Q: What does DFT (r2SCAN) give for monoclinic In5Zn2Zr4 (space group P2/m, #10)?
A: The B_0 is 98 GPa.

Q: What does r2SCAN+U give for triclinic Mn6O5F7 (space group P1, #1)?
A: The formation energy from the elements is -2.4 eV atom⁻¹.

Q: What does hybrid DFT (HSE06) give for triclinic Nb6Ba11S28 (space group P1, #1)?
A: The calculated smallest direct band-gap energy E_g,dir is 1.34 eV and the calculated fundamental gap including spin–orbit effects is 1.24 eV.

Q: What does DFT (r2SCAN) give for tetragonal Cu4SrSi2 (space group I4/mcm, #140)?
A: The distance between nearest copper atoms is 2.35 Å, the distance between the nearest copper and silicon atoms is 2.41 Å and the distance between the nearest strontium and copper atoms is 3.03 Å.

Task: estimate the DFT (r2SCAN) result for cubic Fe2Nb4N (space group Fd-3m, #227).
Answer: DOS(E_F) 0.63 per eV per atom

Task: estimate the DFT (r2SCAN) result for monoclinic AgAc4O7 (space group C2/m, #12).
Answer: V_zz at the Ag nucleus 16.1 ×10²¹ V/m² and (V_xx − V_yy)/V_zz at the Ag site 0.35

Task: estimate the DFT (r2SCAN) result for tetragonal Au3PtZr2 (space group P4mm, #99).
Answer: formation energy from the elements -0.8 eV atom⁻¹

Q: What does r2SCAN+U shifted to the HSE06 gap give for triclinic Cr3Zn2O8 (space group P-1, #2)?
A: The n(589 nm) at 54° from c is 2.52, the RI at 589 nm (vibration direction 26° from b) is 3.57 and the refractive index n at 17° from [100] (λ = 589 nm) is 3.93.

Task: estimate the r2SCAN+rVV10 result for C3H12B5NO10 (space group P-1).
Answer: Bader volume averaged over C sites 9.9 Å^3, Bader volume averaged over H sites 3.8 Å^3, Bader volume averaged over B sites 1.5 Å^3, Bader volume averaged over O sites 17.0 Å^3 and Bader volume averaged over N sites 12.7 Å^3

Q: What does DFT (r2SCAN) give for MgRhCuIn (space group Pmmm)?
A: The mean net atomic charge of Mg from Bader analysis is 1.59 e, the mean net atomic charge of Rh from Bader analysis is -1.27 e, the mean net atomic charge of Cu from Bader analysis is -0.56 e and the mean net atomic charge of In from Bader analysis is 0.24 e.

Q: What does r2SCAN+rVV10 give for C7H13N3O5 (space group P21)?
A: The n(C 2p) per atom summed over filled states is 2.6, the occupied C 2p band center relative to the valence band maximum is -5.28 eV, the n(H 1s) per atom summed over filled states is 0.6, the occupied H 1s band center relative to the valence band maximum is -5.24 eV, the n(O 2p) per atom summed over filled states is 4.7 and the occupied O 2p band center relative to the valence band maximum is -3.55 eV.

Q: What does r2SCAN+rVV10 shifted to the HSE06 gap give for trigonal NpAgRbBr6 (space group P-31c, #163)?
A: The n_o(589 nm) is 1.93 and the refractive index at 589 nm for light polarized along c is 1.87.

Task: estimate the DFT (r2SCAN) result for Ti3Nb2Ir (space group Cmmm).
Answer: Ti 3d PDOS at E_F (states/eV/Ti atom) 0.97, Nb 4d PDOS at E_F (states/eV/Nb atom) 1.07 and Ir 5d PDOS at E_F (states/eV/Ir atom) 0.19

Task: estimate the DFT (r2SCAN) result for orthorhombic Pd2SrSb (space group Pnma, #62).
Answer: electronic density of states N(E_F) with SO coupling 0.33 per eV per atom

Q: What does r2SCAN+U give for monoclinic AgNi3H2P3O12 (space group C2/c, #15)?
A: The spin splitting between the valence band edges is 0.02 eV and the opposite-spin conduction band edge above the CBM is 0.35 eV.

Q: What does DFT (r2SCAN) give for Pt5AlGe (space group P4/mmm)?
A: The electronic density of states N(E_F) with SO coupling is 0.45 per eV per atom.